[r²SCAN+rVV10] SiH2I2 adsorbed on a freestanding MoS2 monolayer with one S vacancy per 16 top-layer S sites, non-dissociative adsorption, θ = 0.72 nm⁻²: min. nonbonded d(I···S), I in adsorbate, S in surface = 3.90 angstrom, maximum change in I–Si bond length upon adsorption = 0.006 angstrom, maximum change in Si–H bond length upon adsorption = 0.002 angstrom